{"formula": "(0001) alpha-quartz silicon dioxide surface", "sg": "No. 154", "case": "9.1 Å slab", "xc": "GGA-PBEsol", "surface energy [J/m2]": 2.3, "experiment": "SiO2 (quartz, P3121): mean surface energy 0.78 J/m² (powder)"}
{"formula": "(001) marcasite iron ditelluride surface", "case": "5.8 Å slab", "xc": "GGA-PBEsol", "remark": "doubtful: it includes the strain energy of another functional's geometry", "surface energy [J/m2]": 1.2}
{"formula": "(11-20) ordered KCl0.5Br0.5 surface", "sg": "No. 166", "case": "9.0 Å slab", "xc": "GGA-PBEsol", "surface energy [J/m2]": 0.2}
{"formula": "(100) AlCu surface", "sg": "No. 12", "case": "12.9 Å slab", "xc": "PET-OMat-S (machine-learned potential)", "surface energy [J/m2]": 0.7}
{"formula": "(001) MgPb surface", "sg": "No. 51", "case": "5.3 Å slab", "xc": "LDA", "remark": "doubtful: it includes the strain energy of another functional's geometry", "surface energy [J/m2]": 0.6}
{"formula": "rock-salt TiN", "sg": "Fm-3m", "case": "(001) surface, 8.4 Å film", "xc": "GGA-PBEsol", "surface energy [J/m2]": 1.6}
{"formula": "(100) Co2HfSi2 surface", "sg": "No. 139", "case": "3.7 Å slab", "xc": "PW91", "remark": "doubtful: it includes the strain energy of another functional's geometry", "surface energy [J/m2]": 2.4}
{"formula": "(110) LuReNiAl surface", "sg": "No. 216", "case": "6.7 Å slab", "xc": "vdW-DF", "remark": "doubtful: it includes the strain energy of another functional's geometry", "surface energy [J/m2]": 1.4}
{"formula": "InAlN2", "sg": "Pmc21", "case": "(010) surface, 5.8 Å film", "xc": "MACE-MPA-0 (machine-learned potential)", "surface energy [J/m2]": 1.4}
{"formula": "(100) NiCu6 surface", "sg": "No. 12", "case": "8.4 Å slab", "xc": "WC", "remark": "doubtful: it includes the strain energy of another functional's geometry", "surface energy [J/m2]": 1.8}
{"formula": "SnGeO4", "sg": "P2/c", "case": "(001) surface, 10.1 Å film", "xc": "GGA-PBE", "surface energy [J/m2]": 1.4}
{"formula": "(11-20) MnFeNi surface", "sg": "No. 156", "case": "6.1 Å slab", "xc": "LDA", "remark": "doubtful: it includes the strain energy of another functional's geometry", "surface energy [J/m2]": 3.8}
{"formula": "(001) pyrite-type platinum diantimonide surface", "sg": "No. 205", "case": "9.8 Å slab", "xc": "MACE-MPA-0 (machine-learned potential)", "surface energy [J/m2]": 0.6}
{"formula": "(001) body-centered tetragonal indium surface", "case": "11.3 Å slab", "xc": "r²SCAN", "remark": "doubtful: the k-mesh, or the interpolation on it, may be too coarse", "surface energy [J/m2]": 0.4, "experiment": "In (I4/mmm): mean surface energy 0.674 J/m² (high temperature, near melting point)"}
{"formula": "(110) LiRh2As surface", "sg": "No. 225", "case": "10.3 Å slab", "xc": "LDA", "remark": "doubtful: it includes the strain energy of another functional's geometry", "surface energy [J/m2]": 1.3}
{"formula": "(001) scheelite-type lead(II) molybdate surface", "case": "12.0 Å slab", "xc": "GGA-PBEsol", "surface energy [J/m2]": 0.3}
{"formula": "(001) rock-salt titanium monocarbide surface", "sg": "No. 225", "case": "12.9 Å slab", "xc": "GGA-PBEsol", "surface energy [J/m2]": 1.9, "experiment": "TiC (Fm-3m): mean surface energy 1.19 J/m² (face)"}
{"formula": "AgAlS2 (silver aluminum disulfide)", "sg": "No. 156", "case": "(11-20) face, 8.7 Å slab", "xc": "r²SCAN", "remark": "doubtful: it includes the strain energy of another functional's geometry", "surface energy [J/m2]": 0.4}
{"formula": "(11-20) TaMoC2 surface", "sg": "No. 187", "case": "8.9 Å slab", "xc": "PET-MAD-S 1.6 (machine-learned potential)", "surface energy [J/m2]": 3.2}
{"formula": "LaYO3 (lanthanum yttrium oxide)", "sg": "No. 11", "case": "(010) face, 5.7 Å slab", "xc": "LDA", "remark": "doubtful: it includes the strain energy of another functional's geometry", "surface energy [J/m2]": 1.5}
{"formula": "(010) Cd3SSe2 surface", "sg": "No. 44", "case": "6.4 Å slab", "xc": "GGA-PBEsol", "surface energy [J/m2]": 0.4}
{"formula": "(110) bcc molybdenum surface", "case": "17.9 Å slab", "xc": "PBE+rVV10L", "remark": "doubtful: it includes the strain energy of another functional's geometry", "surface energy [J/m2]": 3.3, "experiment": "Mo (bcc, Im-3m): mean surface energy 2.2 J/m²"}
{"formula": "(110) fluorite-type strontium fluoride surface", "case": "8.0 Å slab", "xc": "PET-MAD-S 1.6 (machine-learned potential)", "surface energy [J/m2]": 0.7, "experiment": "SrF2 (fluorite, Fm-3m): surface energy 0.42 J/m² (controlled cleavage)"}
{"formula": "(100) Y3Al2 surface", "sg": "No. 136", "case": "12.4 Å slab", "xc": "GGA-PBE", "surface energy [J/m2]": 1.2}